SCAN+rVV10 gives C₃H₁₂AlN (space group No. 160) (at 3 GPa) a calculated band gap of 5.85 eV.

HSE06+D3(BJ) gives C₂H₆N₁₀S₂ (space group No. 2) a calculated band gap of 3.45 eV.

PBEsol predicts that Ni₃FeMn₄ (space group No. 47) (+2% uniaxial strain along [010]) has a calculated band gap of 0.00 eV.

r2SCAN gives VMn₂CoO₆ (space group No. 146) (remark: doubtful: so small a gap may close between the k-points) a calculated band gap of 0.04 eV.

HSE06 gives InCoSr (space group No. 62) (on the lattice of SrIrIn) a calculated band gap of 0.00 eV.

HSE06 predicts that CaSbAsO₆ (space group No. 149) has a calculated band gap of 5.10 eV.

HSEsol predicts that Al₂WTi₂ (space group No. 12) (+2.4% biaxial strain in the (001) plane) has a calculated band gap of 0.00 eV.

HSE06 gives Rb3KCa2Pb2 (space group Pm) a calculated band gap of 0.00 eV.